Calculated properties

A B interstitial in 4H-silicon carbide (4H polytype, charge +3, no free-carrier scattering, 1e20 defects/cm³, averaged over directions) was studied in HSE06 (partly with r2SCAN force constants) + T-matrix and Boltzmann transport (remark: the same calculation in r2SCAN missed its lab check on dopants that give free carriers; the defect's scattering is probably a little low; from a small supercell, whose images affect the defect strongly), where its phonon thermal conductivity at 200 K equals 687 W/(m·K), its phonon thermal conductivity at 400 K equals 223 W/(m·K) and its phonon thermal conductivity at 600 K equals 137 W/(m·K).
the electron-attachment-induced fragmentation of vapor-phase AsF<sub>2</sub>Cl into AsF<sub>2</sub>⁻ and neutral Cl was studied in PBE0-D3(BJ)//ωB97X-D3(BJ) (remark: not checked against measurements), where its minimum energy thermochemically required for the reaction at 0 K equals 2.40 eV.
oxygen interstitial (O_i) in amorphous In-Ga oxide with In:Ga = 1:5 (at a site where it rests at charge 0 as a peroxide ion, with O bonded to Ga at 1.89 Å, In at 2.19 Å, and O bonded to Ga at 1.92 Å, Ga at 1.99 Å) was studied in DD-PBE0 (remark: a learned potential made the glass; not checked against measurements, and a related check on crystals missed; a single hole may be bound too weakly; one site in one model; a lower form of another sort isn't counted), where its (−1/0) charge transition level below the CBM equals 1.47 eV, its (−2/−1) charge transition level below the CBM equals 2.39 eV, its (−1/0) charge transition level above the VBM equals 2.87 eV and its (−2/−1) charge transition level above the VBM equals 1.95 eV.
Within r2SCAN with semicore states, a Ga atom (bonded to 6 O at 1.92 to 2.23 Å) in amorphous InGaZnO4 (defect-free, quenched sample 6) (remark: such values missed their lab check; a learned potential made the glass) is found to have a ⁷¹Ga quadrupole coupling C_Q (eQV_zz/h) of 12.2 MHz.
gaseous CuF(dmap) (name: (1-dimethylamino-2-propoxo)fluorocopper) was studied in PBE0-D3(BJ)//ωB97X-D3(BJ) (remark: not checked against measurements; a ground state's spin is unsure; the ion is at best metastable), where its adiabatic ionization potential equals 8.43 eV.
Within r2SCAN+rVV10, polar orthorhombic (Pca21) HfO2 with Ca on 3.12% of the cation sites and compensating vacancies on 1.56% of the O sites ((111) film at +2% biaxial strain, one quasi-random Hf31CaO63 cell) (remark: not checked against measurements) is found to have a direction-averaged clamped-strain static permittivity of 23.1, a low-frequency dielectric constant along the growth direction at constant strain of 21.9, an ε<sub>∞</sub> (mean) of 4.66, a clamped static relative permittivity along a (long axis) of 20.0, an ε<sub>b</sub> at fixed strain (static) of 24.7 and an ε<sub>33</sub>^S (static, polar axis c) of 24.7.
A surface O atom (bonded to 3 Hf, and to Mo of the adsorbate; 0.3 Å below the adsorbate-free surface's top heavy atom) beside intact adsorbed MoF6 on bare, unpassivated (-111) surface of the monoclinic polymorph of HfO<sub>2</sub> (coverage 0.76 per nm²) was studied in r2SCAN on r2SCAN+rVV10 geometries (remark: at best metastable, as a reacted form is lower), where its atoms-in-molecules (AIM) charge on O in the ground state equals -1.10 e.
a short-circuited thin-film capacitor of (001)-oriented P4mm KNbO<sub>3</sub> contacted by the SrO planes of two SrNbO<sub>3</sub>(001) electrodes (17 cation planes thick, ending in NbO2, cubic perovskite SrNbO3 strained to fit the film, abrupt single-domain model) was studied in r2SCAN+rVV10 (remark: not checked against measurements), where its lower principal value of the electrode's lattice-mismatch strain when fitted to the film (positive if stretched) equals -1.4 % and its max. principal electrode strain for lattice matching to the film (tensile > 0) equals -1.4 %.